First-principles data

* KBaFe$_{2}$O$_{6}$ (R$\bar{3}$m): r²SCAN+U formation energy from the elements -1.78 eV/atom
* Nb$_{3}$F$_{7}$ (P$\bar{6}$): DFT (r2SCAN) net magnetization 0.00 μ_B/atom
* LiAgO2 (I4122): r²SCAN+rVV10 formation energy from the elements -0.89 eV/atom
* Be2Al3As3I4 (C2221): HSE06+D3 V/N 26.1 Å³ per atom
* RhTe (rhodium monotelluride) (R$\bar{3}$m): DFT (r2SCAN) formation energy from the elements -0.17 eV/atom
* LaRu$_{3}$Si$_{2}$ (P6/mmm): DFT (PBE) net magnetization 0.00 μ_B/atom
* Th$_{2}$Ru$_{2}$Pb (Cmmm): DFT (r2SCAN) formation energy from the elements -0.54 eV/atom
* Rb$_{2}$SrCl$_{4}$ (C2): DFT (r2SCAN) crystallographic density D$_{x}$ 3.09 g cm⁻³, decomposition energy (negative if stable) 27 meV per atom, energy of cohesion 3.69 eV/atom
* LuYIr2 (Fm-3m): DFT (r2SCAN) net magnetization 0.03 μ_B/atom
* TlBiCl$_{6}$ (C2/m): optB88-vdW crystallographic density D$_{x}$ 4.43 g cm⁻³
* Pb2UO5 (P2/m): DFT (r2SCAN) computed E$_{g}$ (direct) 1.52 eV
* GdRu$_{2}$GeC (Cmcm): DFT (r2SCAN) net magnetization 0.00 μ_B/atom
* NbSe$_{2}$Br$_{2}$ (P$\bar{1}$): HSE06+D3 net magnetization 0.00 μ_B/atom
* Cs$_{3}$S$_{5}$ (P1): r²SCAN+rVV10 V/N 33.2 Å³ per atom
* HfN on 2.5 nm HfO2 and 0.5 nm SiO2, oxygen plane with 3 C, contact plane with 2 W, second plane with 1 C: PBEsol interface line-up with HSE06 oxide band edges effective work function (EWF) 4.44 eV
* Si: the Si(001) surface with 3 Ge and 1 Si added, structure d23d24: our DFT code (PBEsol) energy relative to the initial configuration -1.72 eV
* CuGaCl$_{4}$ (P$\bar{4}$2c), start: r²SCAN: G0W0@r²SCAN lowest direct E$_{g}$^QP (G0W0 from r2SCAN) 3.89 eV, difference between the direct and fundamental band gaps (G0W0 from r2SCAN) 0.09 eV
* ThNF (thorium nitride fluoride) (R$\bar{3}$m): r²SCAN+D4 formation energy from the elements -3.18 eV/atom
* AlB$_{4}$O$_{6}$N (P6$_{3}$mc): hybrid DFT (HSE06) computed E$_{g}$ 9.66 eV
* CeNi$_{4}$Cu (P$\bar{6}$m2): DFT (r2SCAN) V/N 13.6 Å³ per atom
* Cu overlayer formed on Pd(100) at T = 300 K and F = 0.01 ML s⁻¹: DFT (PBE) barrier for diffusion down a step 0.503 eV
* lithium-doped ZnTe containing 3 mol% MgTe, with a dopant concentration of 10^18.3 cm⁻³, after growth in 10^0 bar of hydrogen at 500 °C and anion share 0.55 followed by annealing at 450 °C: VASP (PBEsol) common logarithm of the number of holes per cubic centimeter 18.12, log₁₀ of the concentration of compensating charges in cm⁻³ 15.81, log10 concentration at the solubility limit (at./cm³) 19.76, thermodynamic supersaturation -0.310 eV
* ThNi$_{2}$ (P6/mmm): DFT (PBE) net magnetization 0.00 μ_B/atom
* La$_{2}$AgIn (Fm$\bar{3}$m): DFT (PBE) computed E$_{g}$ 0.00 eV